DFT results

Within r2SCAN+rVV10, C4H8Cl4O2Re (C2/c) is found to have an average Bader volume of Re of 11.4 Å³, an average Bader volume of H of 6.2 Å³, an average Bader volume of C of 8.3 Å³, an average Bader volume of O of 13.5 Å³ and an average Bader volume of Cl of 29.5 Å³. Within r2SCAN, Ca2Zn4GaSi3 (P-4m2) is found to have a bare conduction-electron plasma energy Ep of 4.59 eV, a minimum unscreened plasma energy over polarizations of 1.68 eV, a lowest plasmon energy of 14.07 eV, a solar absorptance of an opaque sample of 46 %, a visible light transmission (VLT) through a 10 nm film of 21 % and a hyperbolic window width of 0.36 eV. Sr(BF4)2 (C2/m) was studied in r2SCAN, where its Vzz(Sr) equals -6.49 ×10²¹ V/m², its ηQ(Sr) equals 0.65, its magnitude of CQ(Sr) equals 47.8 MHz, its highest NQR transition frequency for Sr equals 7.70 MHz, its Vzz(B) equals 0.085 ×10²¹ V/m² and its ηQ(B) equals 0.96. Within r2SCAN, Ti2WSn (P4/mmm) is found to have an interband ε2 at 0.5 eV of 42, an interband ε2 at 0.75 eV of 36, an interband ε2 at 1 eV of 31, an interband ε2 at 1.25 eV of 33, an interband ε2 at 1.5 eV of 32 and an interband ε2 at 2 eV of 26.